{"formula": "Cu3GaSe4", "sg": "#121", "xc": "HSE06", "calculated energy band gap [eV]": 0.00}
{"formula": "Sr2PtRuO6", "sg": "C2/m", "xc": "HSE06", "calculated energy band gap [eV]": 1.10}
{"formula": "CdGa2I6", "sg": "#146", "xc": "HSE06", "calculated energy band gap [eV]": 2.52}
{"formula": "Cs3AcU2Se6", "sg": "#12", "xc": "HSE06", "calculated energy band gap [eV]": 1.08}
{"formula": "Sr3In4Al2", "sg": "#8", "xc": "r2SCAN", "calculated energy band gap [eV]": 0.00}
{"formula": "Mg5ZrPd6", "sg": "Immm", "xc": "r2SCAN", "calculated energy band gap [eV]": 0.00}
{"formula": "Suzuki phase Li6MgBr8", "xc": "HSE06", "calculated energy band gap [eV]": 5.96}
{"formula": "CaPbIn2O6", "sg": "#146", "xc": "HSE06", "calculated energy band gap [eV]": 2.40}